Calculated properties

With r2SCAN molecular dynamics, we obtain for one impact of a neutral 6.8 eV Xe atom on bare Pt(111) (incident at 30° from the normal, on a line that passes 0.41 Å from Pt at the top and 0.81 Å from Pt 2.3 Å below the top, slab at 0 K, depths below the host's highest atom, negative above it) (remark: one trajectory, not a mean) a change in potential energy ΔU at t = 1.3 fs of -0.06 eV, a change in potential energy ΔU at t = 24 fs of -0.10 eV, a change in potential energy ΔU at t = 44.4 fs of -0.09 eV, a change in potential energy ΔU at t = 65 fs of 0.18 eV, a change in potential energy ΔU at t = 86.5 fs of 1.85 eV and a change in potential energy ΔU at t = 101.9 fs of 4.33 eV. With r2SCAN meta-GGA, we obtain for interstitial O in amorphous In-Ga-Zn oxide (In:Ga:Zn = 2:3:1) (at a site where it rests at charge 0 as a peroxide ion, with O bonded to In at 2.16 Å, In at 2.26 Å, and O bonded to In at 2.16 Å, In at 2.24 Å) (remark: a learned potential made the glass; not checked against measurements, and a related check on crystals missed; a single hole may be bound too weakly; one site in one model) an effective correlation energy U_eff of 0.14 eV. Calculations on the reaction Si-O + H2O → Si-OH + H-O of one molecule with one Si-O bond in amorphous SiO2 (at one 1.61 Å bond picked for a low transition state, with the attacked Si bonded to 4 O, and the leaving O to 2 Si at an angle of 132° to the bond) with transition-state theory on r2SCAN+rVV10 (remark: not checked against measurements; a learned potential made the glass; a higher saddle may lie on the way; no tunnelling or back reaction) yield a log10(A/s⁻¹) at 25 °C (ZPE term included in A) of 12.2, a log10 of the rate constant in s⁻¹ from the pre-reaction complex at 400 °C of 5.3, a log₁₀ k_eff (effective rate per bond in s⁻¹, equilibrium with 1 bar gas, 400 °C) of 2.0, a log10(A/s⁻¹) at 400 °C (ZPE term included in A) of 11.3, a log10 of the rate constant in s⁻¹ from the pre-reaction complex at 900 °C of 7.5 and a log₁₀ k_eff (effective rate per bond in s⁻¹, equilibrium with 1 bar gas, 900 °C) of 3.3. Calculations on inward carbon diffusion at RuAl(100) (Al-terminated) (1.4 C nm⁻², initial state: lowest-energy site ≤ 2.15 Å deep, final state: lowest-energy site 2.15–4.3 Å deep) with rev-vdW-DF2 + harmonic transition-state theory (remark: not checked against measurements) yield a log₁₀ rate constant (s⁻¹) at 200 °C of -2.3, a log₁₀ rate constant (s⁻¹) at 300 °C of 0.4 and a log₁₀ rate constant (s⁻¹) at 400 °C of 2.3. With r2SCAN meta-GGA, we obtain for the copper–vacancy pair (CuAl–VAl) in Al (lowest-energy state along the hop path) (remark: a rival form or path lies close; the same calculation in PBEsol missed its lab check) a relaxation volume of -9.9 Å³. With LAK on r2SCAN geometries, we obtain for an In atom (bonded to 4 O; 3.67 Å from the defect) at an O vacancy (charge +2; the missing O was bonded to 1 In and 2 Ga; nearest metals Ga at 1.9 Å, Ga at 2.0 Å, In at 2.4 Å, Ga at 3.3 Å and Ga at 3.5 Å) in low-density non-crystalline InGaZnO4 (mass density 4.75 g/cm³) (remark: such values missed their lab check, which had only other elements; a learned potential made the glass; the sign means little, as η is near 1) a ¹¹⁵In nuclear quadrupole coupling constant (C_Q) of 350 MHz. Calculations on the reaction SiH3CH3(g) → SiH2CH3* + H* (dissociative adsorption; SiH2CH3 goes to the Si atom and H to the Ga atom) at the two atoms of one dimer (bare Si and bare Ga) on 2×1 reconstruction of the clean Si(001) surface (in-plane supercell area 2.36 nm²) with RPBE//r2SCAN+rVV10 (remark: not checked against measurements) yield a binding energy before reaction (negative if bound) of 0.06 eV and an overall reaction energy, from the separated reactants to the product of -0.78 eV. With ωB97M-V/SMD//B3LYP-D4, we obtain for Si–O bond cleavage in Si(OH)2F-OH by F⁻ in aqueous solution (3 additional explicit water molecules, 1 M etchant, associative mechanism) (remark: this method missed its lab check; the change with temperature is unreliable) a largest free energy barrier at 80 °C measured from the reactants or any preceding minimum of 86.9 kJ mol⁻¹ and a log10 of the reaction rate per bond in 1/s from the Eyring equation at 80 °C with 1 M etchant of 0.0. Calculations on cleavage of hydrogen from surface-bound CHOH, with COH and H both staying adsorbed, on TaSi2(10-12) terminated by silicon with harmonic transition-state theory on RPBE//rev-vdW-DF2 (remark: the surface itself rearranges) yield a log10 k_fwd (s⁻¹) at 200 °C of 8.3, a log10 k_fwd (s⁻¹) at 300 °C of 9.2, a log10 k_fwd (s⁻¹) at 400 °C of 9.9 and a log10(k_rev/s⁻¹) at 300 °C, per site at unit coverages of 7.3. Calculations on a Si dangling bond (backed by two Si and one Ge, a model of the Pb1 centre) with added OH near the interface of SiO2/Si0.75Ge0.25(001) strained to Si (distance from interface 1 into the Si0.75Ge0.25: 1.0 Å) with HSE06 hybrid DFT (remark: one site in one model; the site was built around H, so may be tight; a lower structure may be missing; not checked against measurements) yield a binding energy (positive if bound) relative to a free OH radical, charge 0 before and after of 4.20 eV, a binding energy (positive if bound) relative to a free OH radical (Fermi level at the VBM of Si0.75Ge0.25) of 4.20 eV, a binding energy (positive if bound) relative to a free OH radical (Fermi level at mid-gap of Si0.75Ge0.25) of 4.20 eV and a binding energy (positive if bound) relative to a free OH radical (Fermi level at the CBM of Si0.75Ge0.25) of 4.08 eV. Calculations on the band of the antisymmetric N-H stretch of weakly hydrogen-bonded NH2 bonded to Si (mixed with the symmetric N-H stretch of hydrogen-bonded NH2 bonded to Si; one mode per cell) on amorphous Si3N4 with 4.3 NH2/nm² and 4.3 NH/nm² (1.2 nm² per periodic cell) with r2SCAN+rVV10 (remark: such values missed their lab check in r2SCAN+rVV10; one small patch, and a learned potential made the glass; rough for a hydrogen-bonded group) yield a fundamental frequency in the Morse oscillator model of 3358 cm-1. With r2SCAN+rVV10, we obtain for a free-standing (001) film of 2 cation layers cut from polar orthorhombic (Pca21) ZrO2 (polar axis c, with 2 × (O replaced by 2 F) on each face per 27 Å² cell, faces named by its polarization as cut) (remark: not checked against measurements; the film left that phase as it relaxed, and what it became depends on the search) a mean d(M–F_2c) at the P⁺ surface of 2.12 angstrom, an avg. Bader charge of F (CN = 2, +P surface) of -0.75 e, a mean d(M–O_3c) at the P⁺ surface of 2.08 angstrom and an avg. Bader charge of O (CN = 3, +P surface) of -1.29 e.